In6Ga2PtO8 [Fm-3m]
functional: HSE06
computed width of the largest electronic gap close to EF: 1.594 eV
computed energy of the lowest unoccupied state relative to the highest occupied state: 1.594 eV

andalusite (Al2SiO5), lead incorporated on the aluminum sublattice (5-fold site), 1 in 8
functional: r2SCAN+rVV10
net spin magnetic moment per cell: 1 μ_B
largest local magnetic moment (spin contribution): 0.191 μ_B

Y-Ag compound YAg5 [No. 216], indium incorporated on the silver sublattice (6-fold site), 1 in 20
functional: PET-OMat-S (machine-learned potential)
ΔE_sub: -0.3 eV

bismuth indium oxide (BiInO3) [No. 62], (001) surface plane, 5.6 Å film
functional: LDA
remark: doubtful: it includes the strain energy of another functional's geometry
surface formation energy: 0.9 J/m2

Co-Fe compound CoFe [No. 187], nickel incorporated on the iron sublattice, 1 in 18
functional: r2SCAN+rVV10
DOS within ~0.4 eV of EF: 0.964 states/eV per atom
DOS spin polarization near EF: -73.17 %
net spin magnetic moment per cell: 78.22 μ_B
largest local magnetic moment (spin contribution): 2.811 μ_B

uranium copper silicide (UCu2Si2) [No. 129], neutral vacancy on the copper sublattice (4-fold site), 30-atom cell, from the pure elements
functional: MACE-MPA-0 (machine-learned potential)
formation enthalpy: 1.3 eV

tetragonal SrHfO3 [No. 140], bismuth incorporated on the hafnium sublattice, 1 in 8
functional: PBEsol
remark: doubtful
net spin magnetic moment per cell: 0.110 μ_B
largest local magnetic moment (spin contribution): 0.018 μ_B

protactinium oxide (PaO2) [No. 225], (110) surface plane, 5.7 Å film
functional: HISS
work function Φ: 2.1 eV

GaAl3AsPSb2 [No. 8]
functional: HSE06
harmonic average of the effective mass of holes over crystal directions: 0.199 m0
Voigt–Reuss–Hill shear modulus: 39.53 GPa
polycrystalline Young's modulus (Hill): 98.92 GPa
ΔE_mix vs. Cm GaAl3As2Sb2 and Cm GaAl3P2Sb2: -2.129 meV per atom
νH: 0.251
Vickers hardness (empirical model): 5.969 GPa

copper indium silicide (Cu6InSi) [No. 25], neutral vacancy on the copper sublattice (site 3 of 4), 32-atom cell, from the pure elements
functional: r2SCAN
formation enthalpy: 0.6 eV

ordered Ge1.5Si1.5C2 [No. 44], indium incorporated on the germanium sublattice (site 1 of 3), 1 in 15
functional: PBEsol
remark: doubtful: it relaxed to a cell whose proportions differ from the given one's by over 8%
DOS within ~0.4 eV of EF: 0.128 states/eV per atom

Ti3Nb3Ge2Si(10-10) slab [No. 189], 5.9 Å film
functional: PBEsol
DOS within ~0.2 eV of EF: 1.190 states/eV per atom

zirconium titanium germanide (ZrTiGe) [No. 189]
functional: mBEEF
DOS within ~0.2 eV of EF: 0.619 states/eV per atom

Hg2Zn3SeS3Te [No. 6]
functional: HSE06
computed VBM–CBM gap: 0.6 eV

Sc3NiZn2 [Cmmm], (010) surface, 6.9 Å film
functional: optB88-vdW
DOS within ~0.2 eV of EF: 1.242 states/eV per atom

Zn3Se2Te [No. 44], iodine incorporated on the selenium sublattice, 1 in 10
functional: HSE06
computed width of the largest electronic gap close to EF: 1.983 eV
computed energy of the lowest unoccupied state relative to the highest occupied state: 0.000 eV